Calculated properties

r2SCAN+rVV10 shifted to the HSE06 gap predicts that C₂H₁₈MgN₂O₁₂S₂ in P1̄ has a refractive index at 589 nm for light polarized at 22° to b of 1.53, a RI at 589 nm (vibration direction 48° from a) of 1.55 and a 589 nm refractive index for polarization 38° off the c-axis of 1.56. r2SCAN+U shifted to the HSE06 gap predicts that CeGa₃(BO₃)₄ in R32 has a real part of the refractive index at 589 nm with the electric field perpendicular to c of 1.77 and an index of refraction for c-polarized light (589 nm) of 1.71. r2SCAN+rVV10 shifted to the HSE06 gap gives Rb₄Ce₃USe₈ in R3̄m a real part of the refractive index at 589 nm with the electric field perpendicular to c of 2.21 and an index of refraction for c-polarized light (589 nm) of 2.22. r2SCAN shifted to the HSE06 gap predicts that Mg₃(SO₄)₂(OH)₂ in P4₃2₁2 has a real part of the refractive index at 589 nm with the electric field perpendicular to c of 1.58 and an index of refraction for c-polarized light (589 nm) of 1.56. r2SCAN shifted to the HSE06 gap gives CaBiO(PO₄) in P1̄ a 589 nm refractive index for polarization 23° off the c-axis of 1.88, a RI at 589 nm (vibration direction 24° from a) of 1.92 and a refractive index at 589 nm for light polarized at 22° to b of 1.94. r2SCAN+rVV10 shifted to the HSE06 gap predicts that Ba₂HfSe₄ in I4/mmm has a real part of the refractive index at 589 nm with the electric field perpendicular to c of 3.09 and an index of refraction for c-polarized light (589 nm) of 3.00. r2SCAN+rVV10 shifted to the HSE06 gap predicts that CsAg₂Br₂F in P2₁/m has a RI at 589 nm (vibration direction 38° from a) of 1.94, a refractive index nb at 589 nm of 1.99 and a 589 nm refractive index for polarization 49° off the c-axis of 2.04. r2SCAN+rVV10 shifted to the HSE06 gap gives LiTlO in Pmmn a refractive index along the a axis at 589 nm of 3.54, a refractive index nb at 589 nm of 5.14 and an index of refraction for c-polarized light (589 nm) of 3.55. r2SCAN+U shifted to the HSE06 gap gives ZnPaMo₂O₈ in I4̄ a real part of the refractive index at 589 nm with the electric field perpendicular to c of 2.66 and an index of refraction for c-polarized light (589 nm) of 2.72. r2SCAN shifted to the HSE06 gap + SOC predicts that Pb₂CdBr₆ in P3̄ has a real part of the refractive index at 589 nm with the electric field perpendicular to c of 2.39 and an index of refraction for c-polarized light (589 nm) of 2.26. r2SCAN+U+rVV10 shifted to the HSE06 gap predicts that Tl2ZnMnBr6 in I4 has a real part of the refractive index at 589 nm with the electric field perpendicular to c of 2.22 and an index of refraction for c-polarized light (589 nm) of 2.18. r2SCAN shifted to the HSE06 gap predicts that K₄CaF₆ in R3̄c has a real part of the refractive index at 589 nm with the electric field perpendicular to c of 1.40 and an index of refraction for c-polarized light (589 nm) of 1.41. r2SCAN+rVV10 shifted to the HSE06 gap gives Tl2Ge2Se5 in C2/c a RI at 589 nm (vibration direction 12° from a) of 3.12, a refractive index nb at 589 nm of 3.14 and a 589 nm refractive index for polarization 29° off the c-axis of 3.26. r2SCAN shifted to the HSE06 gap + SOC gives Sr₆Bi₂SbN in P2₁/c a RI at 589 nm (vibration direction 51° from a) of 3.56, a refractive index nb at 589 nm of 3.80 and a 589 nm refractive index for polarization 16° off the c-axis of 3.86. r2SCAN+rVV10 shifted to the HSE06 gap predicts that NaLi₂BiBr₆ in R3 has a real part of the refractive index at 589 nm with the electric field perpendicular to c of 2.13 and an index of refraction for c-polarized light (589 nm) of 2.10. r2SCAN shifted to the HSE06 gap predicts that NpCm₂N₄ in Pbam has a refractive index along the a axis at 589 nm of 3.51, a refractive index nb at 589 nm of 3.44 and an index of refraction for c-polarized light (589 nm) of 3.46. r2SCAN+rVV10 shifted to the HSE06 gap gives SrAs in Immm a refractive index along the a axis at 589 nm of 2.70, a refractive index nb at 589 nm of 3.27 and an index of refraction for c-polarized light (589 nm) of 2.79. r2SCAN+U shifted to the HSE06 gap predicts that Li₃Ti₃VO₈ in C2/m has a refractive index at 589 nm for light polarized at 17° to b of 1.75, a refractive index n for 589 nm light polarised almost normal to the a–b plane of 1.99 and a RI at 589 nm (vibration direction 17° from a) of 2.27. r2SCAN+rVV10 shifted to the HSE06 gap predicts that C₁₆H₁₃BrN₂O₃ in Cc has a refractive index n for 589 nm light polarised almost normal to the a–b plane of 1.94, a refractive index nb at 589 nm of 2.12 and a RI at 589 nm (vibration direction 4° from a) of 2.14. r2SCAN+rVV10 shifted to the HSE06 gap predicts that C₂₄H₁₆N₈O₁₂ in P1̄ has a RI at 589 nm (vibration direction 48° from a) of 1.48, a 589 nm refractive index for polarization 11° off the c-axis of 2.00 and a RI at 589 nm (vibration direction 43° from a) of 2.14. r2SCAN+rVV10 shifted to the HSE06 gap predicts that PtAl₂Br₈ in C2/m has a 589 nm refractive index for polarization 30° off the c-axis of 1.82, a refractive index nb at 589 nm of 1.93 and a RI at 589 nm (vibration direction 36° from a) of 2.05. r2SCAN shifted to the HSE06 gap + SOC predicts that CsKPtF₆ in P3̄1c has a real part of the refractive index at 589 nm with the electric field perpendicular to c of 1.48 and an index of refraction for c-polarized light (589 nm) of 1.47. r2SCAN+rVV10 shifted to the HSE06 gap gives ordered Hg₀.₂₅Cd₀.₇₅Te in P4̄m2 a real part of the refractive index at 589 nm with the electric field perpendicular to c of 3.23 and an index of refraction for c-polarized light (589 nm) of 3.18. r2SCAN+rVV10 shifted to the HSE06 gap predicts that C₂₈H₂₈Br₂N₂O₁₂ in P1̄ has a RI at 589 nm (vibration direction 7° from a) of 1.57, an index of refraction at 589 nm for light polarized almost perpendicular to the ac-plane of 1.91 and a 589 nm refractive index for polarization 13° off the c-axis of 2.18. r2SCAN+U shifted to the HSE06 gap predicts that KNa₂VF₆ in P2₁/c has a refractive index n for 589 nm light polarised almost normal to the a–b plane of 1.41, a refractive index nb at 589 nm of 1.41 and a RI at 589 nm (vibration direction 4° from a) of 1.42. r2SCAN+U shifted to the HSE06 gap gives KMnAlO4 in P2/m a refractive index n for 589 nm light polarised almost normal to the a–b plane of 1.82, a RI at 589 nm (vibration direction 3° from a) of 2.05 and a refractive index nb at 589 nm of 2.07. r2SCAN shifted to the HSE06 gap gives RbPt₂O₃ in R3̄m a real part of the refractive index at 589 nm with the electric field perpendicular to c of 2.59 and an index of refraction for c-polarized light (589 nm) of 2.02. r2SCAN shifted to the HSE06 gap predicts that SrAl2B28 in P1 has a 589 nm refractive index for polarization 43° off the c-axis of 3.15, a refractive index at 589 nm for light polarized at 40° to b of 3.15 and a RI at 589 nm (vibration direction 43° from a) of 3.21. r2SCAN shifted to the HSE06 gap gives LiZn(CO₃)(OH) in Pmn2₁ a refractive index along the a axis at 589 nm of 1.50, a refractive index nb at 589 nm of 1.64 and an index of refraction for c-polarized light (589 nm) of 1.62. r2SCAN+rVV10 shifted to the HSE06 gap predicts that AgAlI₄ in I4̄ has a real part of the refractive index at 589 nm with the electric field perpendicular to c of 2.12 and an index of refraction for c-polarized light (589 nm) of 2.11. r2SCAN+rVV10 shifted to the HSE06 gap gives BaCaMgP2 in Cmc21 a refractive index along the a axis at 589 nm of 3.19, a refractive index nb at 589 nm of 3.24 and an index of refraction for c-polarized light (589 nm) of 3.12. r2SCAN shifted to the HSE06 gap gives AgGa(SeO₃)₂ in Pnma a refractive index along the a axis at 589 nm of 1.90, a refractive index nb at 589 nm of 2.02 and an index of refraction for c-polarized light (589 nm) of 1.96.